When triclinic MgWO$_{4}$ (P$\bar{1}$, no. 2) is calculated with DFT (r2SCAN), the crystal density is 5.72 g/cc, the E$_{compound}$ − E$_{competing}$ phases is 57 meV/atom and the cohesive energy is 6.10 eV/atom. Measurements on MgWO4 (P2/c) find a density of 6.89 g/cm³.
We ran DFT (r2SCAN) on rhombohedral LiSrYbAlSbSe$_{2}$ (R$\bar{3}$m, no. 166) and found that its volume is 26.2 Å³ per atom.
When rhombohedral CaIn$_{2}$S$_{4}$ (R$\bar{3}$m, no. 166) is calculated with HSE06+D3, the calculated lowest direct bandgap is 1.65 eV, the calculated energy gap including spin-orbit interaction is 1.61 eV, the crystal density is 3.82 g/cc and the E$_{compound}$ − E$_{competing}$ phases is 54 meV/atom. When CaIn2S4 (Fd-3m) is measured, the optical gap is 2.03 eV (powder, direct, hydrothermal microspheres, UV-Vis DRS Tauc plot) and the band gap is 1.98 eV. When CaIn2S4 (spinel, Fd-3m) is measured, the density is 4.1 g/cm³.
We ran r²SCAN+U, scaled to measurement on Na6Ag4Mg5Si5O20 (I-4) and found that its Mn²⁺ emission energy (r2SCAN+U) is 2.32 eV.
We ran DFT (r2SCAN) on tetragonal LaAgOSe (P4/nmm, no. 129) and found that its volume is 20.1 Å³ per atom.
We ran the study of a defect (r²SCAN+rVV10, against HSE06's band edges) on the H interstitial in orthorhombic CuGaTe$_{2}$ (Pna2$_{1}$, no. 33) and found that its defect formation energy (DFE) with E$_{F}$ at the center of the band gap, under defect-favoring growth conditions is 1.63 eV.
When hexagonal HfW$_{3}$N$_{6}$ (P6$_{3}$/mcm, no. 193) is calculated with DFT (r2SCAN), the crystal density is 11.47 g/cc, the E$_{compound}$ − E$_{competing}$ phases is 73 meV/atom, the cohesive energy is 6.74 eV/atom and the electronic density of states at the Fermi level N(E$_{F}$) is 0.14 per eV per atom.
We ran r²SCAN+rVV10 on rhombohedral La$_{2}$PbBi (R$\bar{3}$m, no. 166) and found that its formation energy per atom is -0.95 eV/atom.
We ran the study of doping limits (r²SCAN+rVV10, against HSE06's band edges) on cubic Li$_{3}$TaSe$_{4}$ (P$\bar{4}$3m, no. 215) and found that its p-type dopability limit above the valence band edge is 1.03 eV, its CBM energy minus n-type Fermi-level pinning energy is 0.94 eV and its min(n-type doping limit below CBM, p-type doping limit above VBM) is 0.94 eV.
We ran DFT (r2SCAN) on the monoclinic Sc$_{4}$V$_{6}$C$_{9}$ (510) surface (Cm, no. 8) and found that its surface energy σ is 1.34 J m⁻².
When the beta-GeSe$_{2}$ (001) surface is calculated with HSE06, as a correction to r²SCAN+rVV10, the ionization energy of the lowest-energy surface (HSE06) is 6.18 eV and the HSE06 electron affinity is 3.76 eV.
When the cubic PtInSn (110) surface (F$\bar{4}$3m, no. 216) is calculated with r²SCAN+rVV10, the work function Φ is 4.63 eV.
When YFe11Si (P4/nmm) is calculated with DFT (r2SCAN), the average surface energy of the equilibrium crystal shape is 1.34 J m⁻², the Wulff area fraction of the main facet family is 57 %, the Wulff shape flatness is 2.51, the elongation ratio of the Wulff shape is 1 and the E$_{f}$ of a 5 nm nanoparticle is 0.060 eV/atom.
We ran r²SCAN+rVV10 on orthorhombic Na$_{2}$ZnH$_{2}$Te (Pnma, no. 62) and found that its formation energy per atom is -0.52 eV/atom.
When ThTe3 (P21/m) is calculated with r²SCAN+D4, the formation energy per atom is -1.16 eV/atom.
We ran DFT (r2SCAN) on monoclinic Li$_{2}$CdSiTe$_{2}$S$_{2}$ (C2, no. 5) and found that its crystal density is 3.93 g/cc, its E$_{compound}$ − E$_{competing}$ phases is 55 meV/atom and its cohesive energy is 3.28 eV/atom.
When the (22-3) surface of Sc3Zr4Ir4Cu3Sn3Sb4 (C2) is calculated with DFT (r2SCAN) (remark: may be polar), the surface energy σ is 1.66 J m⁻².
We ran r²SCANh on monoclinic BeSe (C2/m, no. 12) and found that its calculated lowest direct bandgap is 1.71 eV and its crystal density is 3.75 g/cc. Experiment gives BeSe (sphalerite, F-43m) a density of 4.315 g/cm³. Experiment gives BeSe (zincblende, F-43m) a smallest direct gap of 5.5 eV (direct gap at zone centre).
When the η-Hf$_{3}$N$_{2}$ (01$\bar{1}$2) surface is calculated with DFT (r2SCAN), the work function Φ is 3.60 eV.
When monoclinic InAl$_{15}$C$_{4}$O$_{16}$ (Pm, no. 6) is calculated with DFT (r2SCAN), the calculated band gap is 3.95 eV.
We ran the study of doping limits (r²SCAN+rVV10, against HSE06's band edges) on cubic In$_{7}$AlAs$_{8}$ (F$\bar{4}$3m, no. 216) and found that its p-type dopability limit above the valence band edge is -0.44 eV and its CBM energy minus n-type Fermi-level pinning energy is -0.97 eV.
When orthorhombic Ni$_{11}$Ge$_{3}$Si$_{3}$ (Pmn2$_{1}$, no. 31) is calculated with DFT (r2SCAN), the bulk modulus B$_{0}$ is 187 GPa.
When perovskite SrHfS$_{3}$ is calculated with evGW0 from r²SCAN, the evGW0 direct band gap is 2.82 eV.
When monoclinic Bi$_{2}$SF$_{4}$ (C2/m, no. 12) is calculated with r²SCAN+rVV10, the modulus of rigidity (G) is 27 GPa and the Young modulus is 72 GPa.
When tetragonal WO$_{3}$ (P$\bar{4}$2$_{1}$m, no. 113) is calculated with r²SCAN+U, the bulk modulus B$_{0}$ is 147 GPa. Measurements on WO3 (P21/c) find a bulk modulus of 27 GPa.
When cubic Mg$_{2}$VRh$_{4}$Al (Fd$\bar{3}$m, no. 227) is calculated with DFT (PBEsol), the crystal density is 8.15 g/cc, the E$_{compound}$ − E$_{competing}$ phases is 27 meV/atom and the electronic density of states at the Fermi level N(E$_{F}$) is 0.32 per eV per atom.
We ran DFT (r2SCAN) on TaO2F (P6/mmm) and found that its net magnetization is 0.00 μ_B/atom.
We ran DFT (r2SCAN) on tetragonal Mg$_{5}$O$_{4}$Te (P$\bar{4}$2$_{1}$m, no. 113) and found that its bulk modulus B$_{0}$ is 28 GPa.
When Al2BiAs (I-42d) is calculated with r²SCAN+rVV10, the E$_{b}$ (hydrogenic donor) is 7.4 meV, the hydrogenic donor radius is 75.4 Å and the static dielectric constant for point-charge screening is 13.0.
When orthorhombic GeSi$_{2}$ (Imma, no. 74) is calculated with DFT (r2SCAN), the crystal density is 3.40 g/cc, the E$_{compound}$ − E$_{competing}$ phases is 8 meV/atom and the cohesive energy is 4.40 eV/atom.
We ran DFT (r2SCAN) on the (101) surface of Hf6Ag2Hg4N3 (C2/m) and found that its surface energy σ is 1.32 J m⁻².
When the tetragonal Bi$_{4}$Cu$_{8}$O$_{4}$S$_{7}$ (001) surface (I$\bar{4}$m2, no. 119) is calculated with r²SCAN+rVV10, the surface energy σ is 0.65 J m⁻².